Calculated properties

| crystal | space group | system | functional | remark | result |
|---|---|---|---|---|---|
| gaseous Zn(NMe2) | - | name: (dimethylamido)zinc | binary-encounter-Bethe (BEB) theory on G0W0 levels//ωB97X-D3(BJ) | not checked against measurements | position of the maximum in the electron ionisation cross-section 78 eV |
| a-In–Ga–Zn–O with cation ratio In:Ga:Zn = 5:1:6 | - | Zn atom (bonded to 5 O; 3.64 Å from the defect) at an O vacancy with one H 2.0 Å away (charge -1; as H on metal; the missing O was bonded to 1 In, 1 Ga and 1 Zn; the metals nearest to the vacant site are Zn at 1.6 Å, Ga at 1.7 Å, In at 2.3 Å, Zn at 3.4 Å and In at 3.4 Å) | HSE06 on r2SCAN geometries | such values missed their lab check; a learned potential made the glass; it may ionize in a larger cell; metals trap two of the electrons, and in HSE06 such forms are almost never as stable as charge +1 | ⁶⁷Zn quadrupole coupling constant (C_Q) -24.8 MHz |
| added Zn atom in a-WO3 | - | charge +2, Fermi level at mid-gap, mean over cells' lowest sites | r²SCAN | not checked against measurements; a learned potential made the glass; the glass settled further in some cells | heat of solution relative to bulk Zn -4.09 eV; solution energy relative to an isolated Zn atom -5.56 eV |
| α-cristobalite SiO2(101) surface with 2.4 OSi(CH3)3 and 2.4 OH groups per nm² | - | N atom (in a molecule with no bond to the surface; bonded to 2 C and W; one of 2 alike) of intact adsorbed W(NtBu)2(NMe2)2, coverage 0.61 per nm² | HSE06 ΔSCF on r2SCAN+rVV10 geometries | not checked against measurements; one of several forms of this termination | N 1s core-electron binding-energy shift compared with N bonded to 2 C and W in isolated gas-phase W(NtBu)2(NMe2)2 -0.89 eV |
| bare Cu2O(111) | - | ordered monolayer of the alcohol C4H10O (R-OH → RO* + H*, R = butyl, H* on a surface anion) | BEEF-vdW on rev-vdW-DF2 geometries | not checked against measurements; a non-stoichiometric surface may be more stable; a small difference, which magnifies errors; at one density or more, not every molecule is bonded to the surface; at one density or more, protons moved, so the layer isn't quite the equation's product; at one density or more, includes a rearrangement of the surface | ΔE per added molecule (3.23 → 4.84 molecules/nm², ΔE < 0 favorable) -0.7 eV |
| P_1 on Mg(0001) | - | - | r2SCAN+rVV10 | this method missed its lab check on barriers | Ea for hopping along the fast-diffusion direction 0.215 eV |
| gaseous Ti(vinyl)(NMe2)3⁺ | - | doublet, rearranged, cation of: tris(dimethylamido)(vinyl)titanium | ωB97X-D3(BJ) | - | zero-point vibrational energy 7.842 eV |
| Sn_4 on clean W-terminated WC(0001) | - | unreacted with the surface | RPBE | the same calculation in r2SCAN+rVV10 missed its lab check; a larger cell may hold a lower, longer shape | heaped or upright form energy, taken relative to the flat-lying form 1.28 eV |
| S_O near the interface of monolayer WS2 capped with amorphous HfO2 | - | 3.0 Å into the amorphous HfO2 from interface 1, at a site bonded to 3 Hf, Fermi level at the VBM of monolayer WS2, against orthorhombic S8 and O2 molecules | HISS | one site in one model; includes a wider rearrangement of the stack; not converged with the cell's size; not checked against measurements | defect formation energy in charge state +4 0.23 eV; defect formation energy in charge state +3 2.19 eV; defect formation energy in charge state +2 2.35 eV |
| monoclinic-phase (001) HfO2 on top of a-SiO2 | - | O atom (bonded to 2 Si at 1.62 to 1.64 Å with an angle of 146°; 1.8 Å from the defect's centre; 2.6 Å into the amorphous SiO2 from the interface) at interstitial H (charge +1; 1.7 Å into the amorphous SiO2 from the interface) in a stack | PBEsol ΔSCF on HSE06 geometries | atoms' shifts narrowly missed their lab check; one small model of the interface | O 1s core-level shift (CLS) referenced to the same atom in the defect-free cell 0.81 eV; O 1s core-level shift in the initial-state approximation, with respect to the same atom in the absence of the defect 0.98 eV; final-state (screening) contribution to the O 1s binding energy shift relative to the same atom in the defect-free structure -0.17 eV |
| gaseous SeMe(tBu) | - | name: (tert-butyl)(methyl)selenium | r2SCAN-D4//ωB97X-D3(BJ) | not checked against measurements | IP_ad 7.80 eV |
| gas-phase dissociative electron attachment e⁻ + Zr(NCO)(NMe2)3 → Zr(NCO)(NMe2)2 + NMe2⁻ | - | - | r2SCAN-D4//ωB97X-D3(BJ) | not checked against measurements | thermodynamic threshold energy at 0 K 3.22 eV |
| Si | Fd-3m | perfect 60° dislocation with an interstitial W at its core,, Burgers vector 1/2⟨110⟩, line along ⟨110⟩, glide plane (111), core structure: glide set, with a 5/7 ring and its core atoms paired along the line, one defect per 15.4 Å of line | r²SCAN | - | nearest-neighbor distance of W in bulk, q = 0 2.44 Å; Löwdin charge of W in the bulk, charge state 0 0.04 e; defect-induced volume change upon relaxation in the bulk, charge 0 2.5 Å^3 |
| an As vacancy with added 2 H near the interface of Al2O3 on As-terminated In0.5Ga0.5As(001) | - | 1.1 Å into the In0.5Ga0.5As from interface 1, the upper As-terminated (001) face of In0.5Ga0.5As against Al2O3 | r²SCAN | one site in one model; not checked against measurements | total binding energy with respect to 2 isolated H atoms (positive = stable), with the charge state held at +1 5.15 eV; total binding energy with respect to 2 isolated H atoms (positive = stable), with the charge state held at 0 5.15 eV; total binding energy with respect to 2 isolated H atoms (positive = stable), with the charge state held at -1 5.24 eV; energy gained on binding 2 isolated hydrogen atoms, Fermi level at the VBM of In0.5Ga0.5As 5.15 eV; binding energy relative to 2 free H atoms (positive if bound), Fermi level at mid-gap of In0.5Ga0.5As 5.15 eV; energy to remove 2 H atoms to the free-atom limit, Fermi level at the bottom of the In0.5Ga0.5As conduction band 5.15 eV |
| CH3CH2I on Ru(0001) precovered with C10H14 (p-cymene) at 0.6 per nm² | - | 1.59 nm² cell, cymene: p-cymene | rev-vdW-DF2 | this method missed its lab check on clean surfaces | adsorption energy E_ads (negative = bound) -1.34 eV |
| (-111) HfF4 surface | - | ligand transfer F* + AlCl(CH3)2 → Cl* + AlF(CH3)2, which hands Cl to a top Hf atom (originally bonded to 6 F), 1.78 nm² cell | r2SCAN+rVV10 | - | Cl-Hf distance of the newly formed bond in the product 2.31 Å |
| NiCp(NO) adsorbed on Ni/Si-terminated NiSi(111) precovered with 2.6 H per nm² | - | 1.16 nm² cell | rev-vdW-DF2 | this method missed its lab check on clean surfaces | adsorption energy E_ads (negative = bound) -2.27 eV; weakening of adsorption relative to the clean surface (positive if weaker) 0.49 eV |
| As vacancy near the pseudomorphic In0.5Al0.5As/In0.5Ga0.5As(001) interface | - | 0.7 Å into the In0.5Ga0.5As from interface 1, at a site bonded to 1 Al + 1 Ga + 2 In | TASK | one site in one model; shallow levels aren't counted | lowest-energy charge state with the Fermi level at the In0.5Ga0.5As valence band edge 1 e; stable defect charge state at EF = EC of In0.5Ga0.5As -1 e |
| Ti2AlC | P63/mmc | interstitial Ni atom | RPBE on r2SCAN geometries | not checked against measurements | heat of solution of Ni from bulk nickel 0.00 eV |
| gaseous Mg(EtCp)(NH2) | - | name: amido(ethylcyclopentadienyl)magnesium | binary-encounter-Bethe (BEB) theory on Hartree-Fock orbitals with an ωB97M-V threshold | this method missed its lab check | maximum total electron-impact ionization cross section 21.0 Å² |
| pristine GaAs (110) facet | - | Si atom (bonded to N and 3 C; one of 2 alike) of intact adsorbed SiMe3(NHSiMe3), coverage 0.74 per nm² | r2SCAN+rVV10 | - | Si-N bond distance 1.83 Å; Si-C bond distance 1.87 Å; height above the topmost non-hydrogen atom of the adsorbate-free surface 2.6 Å |
| borosilicate glass with four B to 15 Si (modelled as Si30B8O72) | - | one N2 molecule, at one cell's bottleneck, in a ring of 6 Si, 2 B and 8 O atoms, centred 2.04 Å from the nearest atom of the undisturbed glass, closest contact N to O 2.47 Å, at the transition state | r2SCAN+rVV10 | the glass is a bond-switching model | highest harmonic normal-mode frequency of the gas species with the glass network fixed 2480 1/cm; guest harm. vib. freq. (2nd highest, glass fixed) 310 1/cm; harmonic vibrational frequency of the guest's 3rd highest mode with the glass atoms frozen 270 1/cm; guest harm. vib. freq. (4th highest, glass fixed) 210 1/cm; guest harm. vib. freq. (5th highest, glass fixed) 150 1/cm |
| gaseous iPr | - | name: isopropyl radical | binary-encounter-Bethe (BEB) theory on G0W0 levels//ωB97X-D3(BJ) | not checked against measurements | total electron-impact ionization cross section at 50 eV 8.60 Å²; total electron-impact ionization cross section at 70 eV 9.06 Å²; total electron-impact ionization cross section at 100 eV 8.75 Å²; total electron-impact ionization cross section at 200 eV 6.84 Å²; total electron-impact ionization cross section at 500 eV 3.96 Å²; total electron-impact ionization cross section at 1000 eV 2.39 Å² |
| H3PO4-induced splitting of SiF3-OSiH3 (SiO2 model cluster) at its Si–O bond under aqueous conditions | - | 1 further explicit water, etchant at 1 mol/L, a second alternative to the lowest path found, associative path | PBE0-D3(BJ)/SMD//B3LYP-D4 | this method missed its lab check | Gibbs free energy barrier at 25 °C (largest rise from the reactants or any preceding minimum) 60.6 kJ mol⁻¹ |
| β-Ga2O3 | C2/m | pair made of a Ti dopant on a Ga site and a Zn dopant on a Ga site, in its lowest form at each charge | r²SCAN | its two charges lie on unlike sites or axes; one charge would lose its carrier to a band; not checked against measurements | ε(−/0) − Ev 3.48 eV; pressure coefficient of ε(0/-1) − EV 11 meV/GPa; pressure coefficient of the (0/-1) transition level relative to the conduction band, as depth below the CBM 34 meV/GPa |
| clean Si(001)-(2×1) apart from the reaction site | - | reaction I* + H* → HI(g) (recombinative desorption) at facing atoms of two dimer rows (Si-I and Ge-H), 2.36 nm² cell | rev-vdW-DF2//r2SCAN+rVV10 | r2SCAN+rVV10 missed its lab check on barriers; a state with two lone dangling bonds may have a lower, spin-polarized form; no saddle was found | forward activation energy 1.88 eV |
| gaseous SnF4(C2H4) | - | name: (ethylene)tetrafluorotin | binary-encounter-Bethe (BEB) theory on G0W0 levels//ωB97X-D3(BJ) | not checked against measurements | total electron-impact ionization cross section at 15 eV 0.256 Å²; total electron-impact ionization cross section at 20 eV 2.36 Å²; total electron-impact ionization cross section at 30 eV 6.42 Å²; total electron-impact ionization cross section at 50 eV 10.5 Å²; total electron-impact ionization cross section at 70 eV 12.0 Å²; total electron-impact ionization cross section at 100 eV 12.5 Å² |
| a-InGaZnO4 | - | H atom (neighbours In at 1.80 Å (which has 4 O), In at 2.30 Å (5 O); nearest O at 2.65 and 2.77 Å) at an O vacancy holding one H (charge 0; as H on metal; the missing O was bonded to 3 In; nearest metals In at 2.0 Å, In at 2.2 Å, In at 2.3 Å, Zn at 3.1 Å and In at 3.1 Å) | r²SCAN | a learned potential made the glass; the structure isn't a minimum in HSE06; it may ionize in a larger cell; this form is never the stable one in HSE06 | s-orbital spin population in the atom's PAW sphere 0.020 electrons |
| the aqueous cleavage of the Sn-N bond of Sn(OH)3-NHSn(OH)3 (a cluster model of the oxidised surface of a nitride of Sn) by HCl | - | 3 further explicit waters, etchant at 1 mol/L, its parts already together, a path on which the metal first binds the new group | ωB97M-V/C-PCM//B3LYP-D4 | this method missed its lab check; the metal has fewer neighbors than in many solids, so may react far more easily than its film; the metal may hold too few waters; ωB97M-V's barriers on metals are below measured ones; forms with a further bridge, which can be much lower, were left out | Gibbs free energy barrier at 25 °C (largest rise from the reactants or any preceding minimum) 72.1 kJ mol⁻¹; log10 of the Eyring rate constant per bond (s⁻¹) at 25 °C and 1 M preassociated etchant 0.2 |
| interstitial germanium near the interface of a HfO2/SiO2 stack on Si0.75Ge0.25(001) strained to the Si lattice | - | 1.4 Å into the amorphous SiO2 from interface 4, the lower (001) face of Si0.75Ge0.25 against SiO2, bonded to 3 O at charge +2, bonded to 1 H + 1 O + 2 Si at charge 0 | TASK | one site in one model; one charge is only metastable; its depth differs with its charge; the same calculation in HSE06 missed its lab check | Fermi level position above the Si0.75Ge0.25 VBM where the stable charge state changes between +2 and +1 -0.33 eV |
| outward F diffusion at Al-terminated θ-CuAl2(001) | - | the most weakly bound atom of an adsorbed layer of 9.6 F atoms/nm² (7 per cell), with the others left on the surface, from its most stable site 2.15 to 5 Å deep to that up to 2.15 Å deep | RPBE + harmonic transition-state theory on rescaled rev-vdW-DF2 geometries and vibrations | not checked against measurements; the layer reconstructs the surface, and other reconstructions may be lower; a whole plane shifted sideways, so it may depend on the slab's size; the saddle leads to a state with a displaced host atom | log₁₀(k/s⁻¹) at 200 °C 8.1; log₁₀(k/s⁻¹) at 300 °C 8.9; log₁₀(k/s⁻¹) at 400 °C 9.5 |
| 3C-SiC | F-43m | Ni on Si's site, charge -1, 3 unpaired electrons | PBEsol (partly with r2SCAN force constants) + T-matrix | not checked against measurements; the defect's scattering is probably a little low; a charged defect's resonance can depend on the cell's size; leaves out scattering by the defect's spin or reorientation; from a small supercell, whose images affect the defect strongly | frequency of the lowest phonon-scattering resonance, sharp or broad, determined from scattering phase shifts 5.7 THz |